At the HSE06 ΔSCF on r2SCAN geometries level, a Si monovacancy in beta-silicon nitride (No. 176) (charge -4, atom: N with 2 Si at 1.58 to 1.59 Å, 1.6 Å from the defect) (remark: such values missed their lab check) shows a nitrogen 1s core-electron binding energy minus its value at the same site in the defect-free lattice of -4.77 eV and a N 1s core-level binding energy shift relative to the average over N sites in the perfect crystal of -5.07 eV.
According to RPBE//rev-vdW-DF2, oxygen adatom layer on the aluminum-terminated Al3Ta(110) surface (1.4 nm² cell) (remark: not checked against measurements) has an E_f per adsorbate at 0.7 nm⁻² (average, referenced to O2(g)) of -3.47 eV.
According to ωB97X-D3(BJ), the reactant complex of the gas-phase oxidative addition NbCp(CO)3 + HCl → NbHCpCl(CO)3 (singlet) has a d(Cl–H) for the bond broken by the reaction of 1.29 Å, a Cl-H Mayer bond order (bond broken by the reaction) of 0.94, a Nb-Cl bond distance (bond that forms during the reaction) of 2.67 Å, a Mayer bond order of the Nb–Cl bond formed in the reaction of 0.40, a Nb-H bond distance (bond that forms during the reaction) of 3.28 Å and a Mayer bond order of the Nb–H bond formed in the reaction of 0.00.
At the PBE0-D4//rev-vdW-DF2 level, solid W(iPr-amd)(C5Me5)(NtBu) (molecular crystal, space group Pnma, 4 formula units per primitive cell) (remark: the same calculation in rev-vdW-DF2 missed its lab check on differences between like compounds) shows an electronic energy change on sublimation (no vibrational terms) of 108.1 kJ/mol, a sublimation enthalpy at 298 K from the static energy with a −2RT correction of 103.2 kJ/mol and a D4 contribution to ΔE_sub (static) of 126.0 kJ/mol.
At the r2SCAN-D4//ωB97X-D3(BJ) level, gaseous InH(OH)2 (name: hydridodihydroxoindium) (remark: not checked against measurements) shows an ionization energy without geometry relaxation of 10.23 eV, an adiabatic IP (cation undergoes rearrangement) of 7.36 eV, an adiabatic EA of 0.95 eV and an anion vertical detachment energy of 1.83 eV.
At the B2GP-PLYP-D3(BJ)//ωB97X-D3(BJ) level, the gas-phase dissociation VI3 → VI2 + I (remark: not checked against measurements; an electronic state is unsure) shows a BDE at 0 K of 2.12 eV.
At the r2SCAN-D4//ωB97X-D3(BJ) level, gaseous W(NH2)2 (name: diamidotungsten) (remark: the singlet is spin-contaminated, so the true gap may differ much; a ground state's spin is unsure) shows a ΔE(quintet → singlet) excluding zero-point energy of 0.32 eV.
According to rev-vdW-DF2, O in place of one Zr atom 4.6 Å below the Si-terminated ZrSi2(021) surface (axes c < a < b, O relaxes off the site) (remark: this method missed its lab check on pure metals) has an incorporation energy of O in place of Zr (vs. gaseous H2O less H2 for O, crystalline Zr for the removed atom) of 4.12 eV.
According to CCSD(T)//ωB97X-D3(BJ), the gas-phase dissociative ionization e⁻ + BH2Ph → BH2⁺ + Ph + 2 e⁻ (remark: not checked against measurements) has an Eth (thermochemical, 0 K) of 13.35 eV.
According to HISS, an As dangling bond (backed by one As, one Ga and one In) near the interface of Al2O3 on As-terminated In0.5Ga0.5As(001) (1.3 Å into the In0.5Ga0.5As from interface 2, the lower As-terminated (001) face of In0.5Ga0.5As against Al2O3) (remark: one site in one model; the defect moves or rebonds away from this site; the same calculation in HSE06 failed its lab check on Si and SiC) has a defect transition level (+1/-1) above EV of In0.5Ga0.5As of 0.01 eV.
According to rev-vdW-DF2, the surface reaction SiH4* → SiH3* + H* on the silicon-terminated (111) face of C54-phase TiSi2 at an initial N(CH3)2 coverage of 3.7 per nm² (1.36 nm² cell) (remark: this method missed its lab check on clean surfaces' barriers; an adsorbed state may be short-lived; it may split as it lands; the barrier may be far too high, as the top wasn't joined to the reactant; no saddle, as the path falls straight to the products) has an Ea along the proposed path (from the adsorbed reactant) of 0.49 eV.
According to DLPNO-CCSD(T)/CBS//B3LYP-D4 plus ωB97M-V/SMD solvation, the aq. reaction producing SiF(OH)(SiH3)2 + SiH4 from HF + Si(OH)(SiH3)3 (undissociated molecules at 1 mol/L in pure water, no explicit solvent) (remark: checked against only a few measurements; the continuum hydrates HF too weakly) has a Gibbs free energy change for the reaction at 25 °C of -126.3 kJ/mol.
According to RPBE + a wind-force scattering model, the jump of one matrix platinum atom into an adjacent vacant platinum site in platinum silicide (PtSi) (No. 62) (2.9 Å jump with fractional vector 0.01, -0.5, -0.38) (remark: the same calculation in r2SCAN missed its lab check; the crystal distorts easily, so it may depend on the cell; its sign is often wrong in transition metals) has an electromigration wind-force coefficient K, Z*_wind × ρ, with j parallel to the jump vector (negative = force in the direction of electron flow) of -290 uOhm cm.
According to transition-state theory on optB88-vdW//r2SCAN+rVV10 (no better than guessing on published processes), the initial uptake of bis(cyclopentadienyl)ruthenium after the inhibitor 3-hexyne (100 Pa; a full layer wherever it stays) on bare Cu(111) vs. methylated amorphous SiO2 standing in for SiOCH, σ(Si-CH3) = 2.8 nm⁻², σ(OH) = 1.4 nm⁻² (precursor at 10 Pa) (remark: r2SCAN+rVV10 missed its lab check on sticking probabilities; first steps on ideal surfaces, not a film's selectivity; one patch of a glass that a learned potential made; the slab may have a lower form; this approach missed its lab check on selectivity; uptake on Cu(111) is rough; uptake on SiOCH may be too low) has a log10[uptake rate on Cu(111) / uptake rate on SiOCH] at 150 °C of 11.2, a log10[uptake rate on Cu(111) / uptake rate on SiOCH] at 250 °C of 8.3 and a log10[uptake rate on Cu(111) / uptake rate on SiOCH] at 350 °C of 6.5.
According to r2SCAN, an O atom (bonded to 1 In, 1 Ga and 2 Zn; 3.06 Å from the defect) at an O vacancy holding one H (charge +1; as H on metal; the missing O was bonded to 1 In and 2 Zn; nearest metals Zn at 1.8 Å, In at 2.2 Å, Zn at 2.3 Å, In at 2.8 Å and Ga at 3.1 Å) in amorphous InGaZnO4 quenched at 270 K/ps (remark: not checked against measurements; a learned potential made the glass; includes a lasting rearrangement of the glass; without the cell's charged background, about 0.2 eV higher per unit of positive charge; with the core hole its sign may differ) has an initial-state O 1s binding energy relative to the average for oxygen in the defect-free film of 0.49 eV and a change in the atom's initial-state O 1s binding energy on introducing the defect of 0.15 eV.
At the ωB97M-V//ωB97X-D3(BJ) level, the gas-phase dissociative ionization e⁻ + NiCl2(SMe2) → NiCl2 + Me2S⁺ + 2 e⁻ (remark: not checked against measurements) shows an Eth (thermochemical, 0 K) of 9.66 eV.
At the B2GP-PLYP-D3(BJ)//ωB97X-D3(BJ) level, gaseous Cr(acac)2 (name: bis(acetylacetonato)chromium) (remark: not checked against measurements) shows an ionization energy without geometry relaxation of 7.47 eV, an ionization energy (adiabatic) of 6.58 eV, an adiabatic EA of 0.01 eV and an anion vertical detachment energy of 0.26 eV.
According to HSE06, interstitial molecular O2 in amorphous indium gallium oxide (In:Ga = 1:2) (at a site beside a void where it rests at charge 0 as a triplet O2 molecule, with O bonded to In at 2.48 Å, and O bonded to no metal, Fermi level at the conduction band minimum, against O2 gas) (remark: a learned potential made the glass; not checked against measurements, and a related check on crystals missed; without dispersion; one site in one model) has a defect formation energy, q = 0 of 1.77 eV, a defect formation energy, q = -1 of 0.94 eV and a defect formation energy, q = -2 of 0.19 eV.
According to r2SCAN, substitutional Co in face-centered cubic gold has an on-site magnetic moment of the solute of 2.1 μB and a change in total magnetic moment due to the defect of 2.1 μB.
According to PBE0-D3(BJ)//ωB97X-D3(BJ), the gas-phase dissociative ionization e⁻ + NiCl2(PH3) → NiCl(PH3) + Cl⁺ + 2 e⁻ (remark: not checked against measurements; the double hybrid and the other functionals disagree) has an Eth (thermochemical, 0 K) of 15.93 eV.
At the r2SCAN+rVV10 level, SiMe3(NEt2) adsorbed on bare α-MoO3(010) (coverage 0.77 per nm², intact) (remark: not checked against measurements; the gap nearly closes, so it's sensitive to the cell and method; at best metastable, as a reacted form is lower in r2SCAN+rVV10) shows an electronic adsorption energy ΔE_ads, exothermic negative of -0.94 eV.
According to binary-encounter-Bethe (BEB) theory on Hartree-Fock orbitals with an ωB97M-V threshold, gaseous Co(NH2)(chd) (name: amido(1,3-cyclohexadiene)cobalt) (remark: not checked against measurements; its ionization threshold is unsure; Hartree-Fock's electronic state may differ from DFT's; a ground state's spin is unsure) has a Maxwellian EII rate coefficient at kT_e = 2 eV of 9e-16 m³/s, a Maxwellian EII rate coefficient at kT_e = 3 eV of 5.2e-15 m³/s, a Maxwellian EII rate coefficient at kT_e = 5 eV of 2.8e-14 m³/s and a Maxwellian EII rate coefficient at kT_e = 10 eV of 1.3e-13 m³/s.
According to r2SCAN+rVV10 with PBEsol's Born charges and ε∞, rutile TiO2 ((101) film strained 25% of the way to the lattice of WO2, space group P1, the ideal rutile cell's axes, single domain at 0 K and fixed strain) (remark: this method missed its lab check; its symmetry isn't settled; undoped rutile TiO2 comes out much too soft) has a mean zero-frequency dielectric permittivity ε(0) of 319, a static dielectric constant perpendicular to the film of 326, an εa(0) of 223, a static permittivity εb of 259 and a static εr along c of 474.
At the ωB97M-V//ωB97X-D3(BJ) level, an intermediate of the gas-phase ligand exchange Ni(CH2CHCH2)Cp + Al(CH3)2Cl → NiCpCl + Al(CH2CHCH2)(CH3)2 (singlet, with both the old and the new bonds) (remark: not checked against measurements; spin-contaminated) shows an enthalpy at 298 K with respect to the infinitely separated reactants of -33.5 kJ/mol.
At the RPBE on rev-vdW-DF2 geometries level, one Pd atom on free-standing pristine monolayer 1H-TaS2 (remark: the same calculation in r2SCAN+rVV10 missed its lab check) shows an E_sheet + E_free atom − E_sheet+atom at the most stable site of 2.30 eV and a penetration transition-state energy vs. free atom of 1.13 eV.
At the RPBE on r2SCAN geometries level, Ge diffusion via vacancies in ruthenium aluminide (RuAl) (No. 221) (on Al's site, paired with a vacancy of Al) (remark: the same calculation in r2SCAN missed its lab check; a structure wasn't relaxed in its final electronic state; an upper bound; the vacancy wasn't relaxed in its final electronic state) shows an activation energy for diffusion with a frozen-in vacancy concentration of 2.80 eV.
According to r2SCAN+rVV10, the reaction O-H* + O-SiCl3* → (O)2SiCl2* + HCl (later ligand exchange; following O-H* + SiCl4 → O-SiCl3* + HCl; the grafted Si is bonded to one O of the surface) on amorphous SiO2 with a surface OH concentration of 4.1 per nm² (1.45 nm² cell) (remark: not checked against measurements; one patch of a glass that a learned potential made) has an overall reaction energy, products separated of 0.36 eV, a reaction energy with products still adsorbed of 0.12 eV and an energy required to desorb the gaseous product of 0.25 eV.
According to HSE06, a substitutional F impurity at the O site in monoclinic zirconia (No. 14) (threefold O site, charge +1) has a d(F–O) to the closest O atom of 2.49 Å, a F–O stretching force constant for the nearest O atom of 3.7 eV/Å², an interatomic distance r_F–O (2nd nearest O) of 2.56 Å and a radial F–O force constant kr (2nd closest neighbouring O atom) of 3.4 eV/Å².
According to HISS, S on O's site in MgO (Fm-3m) (net spin 0 μB at charge +4 and 1 μB at charge +3) (remark: a lower electronic state was found; one charge is never the lowest (negative U); an unsure charge correction; such values missed their lab check) has an Eem for electron capture at q = +4 (vertical, if radiative) of 2.61 eV and a vertical absorption energy for exciting a valence band electron to the defect at charge +4 of 5.20 eV.
At the B3LYP-D4/C-PCM with no outer waters level, aqueous-phase [In(S2O3)(H2O)5]+ (octahedral, singlet, ligand bound by 1 S; ligand, in any protonation state: thiosulfate) shows a maximum harmonic frequency ω_max of 3795 cm⁻¹.
According to ωB97X-D3(BJ), gaseous PbH3⁻ (singlet, anion of: lead trihydride) has a Pb–H interatomic distance (central atom to ligand) of 1.870 Å and a H–Pb–H angle of 92 °.
According to r2SCAN+rVV10, Fe at an interstitial site in 2H-tungsten disulfide (No. 194) has a nearest-neighbour Fe–S distance, charge state +1 of 2.16 Å and a nearest-neighbour Fe–S distance, charge state 0 of 2.12 Å.